DFT results

formula; symmetry; functional; remark; result
NbWRuC3; Cm; r²SCAN; -; "density 10.90 g/cm³; avg. NN distance rNN 2.168 Å; lattice parameter along the a axis 7.579 Å; b-axis length 2.927 Å; cell length c 5.831 Å; lattice angle β of the conventional cell 103.0 degrees"
NaLi3Te2; No. 115; PET-MAD-S 1.6+D3(BJ) (machine-learned potential); without LO-TO splitting; maximum zone-center phonon frequency (no LO-TO splitting) 360 1/cm
LaRhZnGe2; I-4m2; GGA-PBEsol; -; "elastic stiffness constant C33 170.2 GPa; elastic stiffness constant C44 50.22 GPa; Drude ħω_p (rms average over x, y and z) 3.536 eV; free-carrier plasma energy in the ab plane 3.311 eV; c-axis unscreened plasma energy 3.949 eV; direction-averaged resistivity scaling figure of merit (ρ0λ) 17.78 10⁻¹⁶ Ω m²"
L12 TaRh3; Pm-3m; BLYP; -; "electronic DOS in a window of about ±0.2 eV centered on the Fermi energy 0.630 states/eV per atom; average vF 4.819 10⁵ m/s"